Computed values

With r²SCAN+rVV10, we obtain for N dopant on the O site at the 180° (110) domain wall in orthorhombic Pca2_1 HfO2 (with the tetragonal pattern reversed and the polar layers in register, charge -1, defect at (0.25, 0.75, 0.25) of the non-polar parent's cell, 3-fold O site, one defect per 73 Å² of wall) a d_min(N) at the lowest-energy domain-wall site of 2.00 angstrom, a Bader charge of N at its most stable site at the domain wall of -1.70 e, a smallest N bond length, lower-energy domain of 2.00 angstrom and a Bader charge of N in its preferred domain of -1.71 e. With r²SCAN+rVV10, we obtain for N dopant on the O site at the 180° (010) domain wall in orthorhombic Pca2_1 ZrO2 (with the tetragonal pattern reversed and the polar layers in register, which is locally Pbca, charge -1, defect at (0.25, 0.75, 0.25) of the non-polar parent's cell, 3-fold O site, one defect per 54 Å² of wall) a d_min(N) at the lowest-energy domain-wall site of 2.01 angstrom, a Bader charge of N at its most stable site at the domain wall of -1.65 e, a smallest N bond length, lower-energy domain of 2.00 angstrom and a Bader charge of N in its preferred domain of -1.65 e. Calculations on the N-on-O substitutional defect at the 180° ferroelectric domain wall parallel to (11-20) in R3c LiNbO3 (the Y wall, charge -1, defect at (0.625, 0.875, 0.25) of the non-polar parent's rhombohedral cell, one defect per 82 Å² of wall) with r²SCAN+rVV10 yield a d_min(N) at the lowest-energy domain-wall site of 1.83 angstrom, a Bader charge of N at its most stable site at the domain wall of -1.47 e, a smallest N bond length, lower-energy domain of 1.85 angstrom and a Bader charge of N in its preferred domain of -1.47 e. Calculations on N_O at the 180° domain wall parallel to (100) in the tetragonal phase of PbTiO3 (with a and b clamped to SrTiO3, charge -1, defect at (0.5, 0, 0.5) of the non-polar parent's cell, one defect per 65 Å² of wall) with r²SCAN+rVV10 yield a d_min(N) at the lowest-energy domain-wall site of 1.94 angstrom, a Bader charge of N at its most stable site at the domain wall of -1.50 e, a smallest N bond length, lower-energy domain of 1.94 angstrom and a Bader charge of N in its preferred domain of -1.50 e.